non-crystalline SiC hydrogenated to 42 at.% H (cell formula Si$_{40}$C$_{44}$H$_{60}$), one NO molecule, diffusion bottleneck in a single cell, its center 1.61 Å from the closest atom of the guest-free glass, closest contact d(N–H) = 1.92 Å by r2SCAN on r2SCAN+rVV10 geometries (remark: not checked against measurements; the glass is a bond-switching model; the search can miss sites where the gas takes an electron or reacts; for the intact gas, which may also react with the glass) → permeation barrier (highest point on the lowest-barrier path through the glass, relative to the free gas) 1.00 eV, E$_a$ for diffusion (highest transition state on the easiest route through the glass vs. the most stable site) 0.98 eV
interstitial H near the pseudomorphic Al$_{0.25}$Ga$_{0.75}$N/GaN(0001) interface, depth 2.7 Å in GaN from interface 1 between Ga-face (0001) GaN and Al$_{0.25}$Ga$_{0.75}$N, coordinated by 1 N at q = +1, by 3 Ga at q = -1 by HISS (remark: one site in one model; a metastable level in HSE06; the same calculation in HSE06 missed its lab check) → defect transition level (0/-1) above E$_V$ of GaN 2.42 eV
amorphous InGaZnO4 (cooled at 3 K/ps), Ga atom (bonded to 4 O; 3.61 Å from the defect) at interstitial H (charge +1; as a hydroxyl; nearest metals Zn at 2.4 Å, Zn at 2.5 Å, In at 2.6 Å, Ga at 2.9 Å and In at 3.0 Å) by r2SCAN (remark: such values missed their lab check; a learned potential made the glass; includes a lasting rearrangement of the glass) → gallium-71 quadrupolar coupling C_Q 17.9 MHz, EFG tensor asymmetry 0.48
cubic SiC (3C, F-43m) with 3.7% of the carbon atoms replaced by gallium (1.8×10²¹ cm⁻³), periodically doped with neutral impurities, r2SCAN cell parameters from before doping, excluding SOC by HSE06 on r2SCAN geometries (remark: not checked against measurements; the valence band edge is ill-defined) → theoretical mean energy of the lowest minority-spin impurity band in the gap (above the valence band edge) 0.63 eV, theoretical bottom of the lowest minority-spin impurity band in the gap (above the valence band edge) 0.39 eV, theoretical top of the lowest minority-spin impurity band in the gap (above the valence band edge) 2.02 eV, occupancy f of the lowest minority-spin impurity band (IB) in the gap 88 %, share on Ga of the lowest minority-spin impurity band in the gap 36 %, projection of the lowest minority-spin in-gap impurity band onto the atoms adjacent to Ga 31 %
Ge (Fd-3m), in tension along [100], other stresses relaxed by r2SCAN → volumetric strain at a tensile strain of 30% 16.4 %
cyclo[C(C)CHCHCHCH](ads) on Rh(211) by RPBE//rev-vdW-DF2 (remark: the same calculation in rev-vdW-DF2 missed its lab check) → formation energy with CH$_4$(g) and H$_2$(g) as reference states 7.31 eV
hydrogen-passivated Si$_{0.5}$Ge$_{0.5}$(100)-2×1 surface (one H on each dimer atom), surface Ge atom (bonded to H and 2 Ge, and to Al of the adsorbate; 0.2 Å above the adsorbate-free surface's top heavy atom) beside reacted AlEt3 (split into C4H10Al (on Ge) and C2H5 (on Si)), coverage 0.82 × 10¹⁴ cm⁻² by r2SCAN ΔSCF on r2SCAN+rVV10 geometries (remark: its lab check passed, but had no case like this; one random arrangement of the alloy; a 3p hole stands in for the 3d one; other products may be lower) → Ge 3d5/2 XPS peak position on a binding-energy scale zeroed at the adsorbate-free surface's vacuum level and calibrated with one measured line 33.51 eV, Ge 3d5/2 core-level shift with respect to the substrate line -0.13 eV, initial-state component of the Ge 3d5/2 binding energy shift with respect to the substrate line -0.34 eV, Ge 3d5/2 core-level shift from the substrate line (final-state part only) 0.21 eV
W solute atom at the Σ3 (111) symmetric tilt grain boundary about [1$\bar{1}$0] in fcc Cu, 0.66 nm² per solute atom by PBEsol (remark: only its sign in r2SCAN was checked against measurements) → solute-induced change in the work of separation per solute atom in the Rice-Wang model, lowest-energy site on either fracture surface (negative = embrittling) 0.05 eV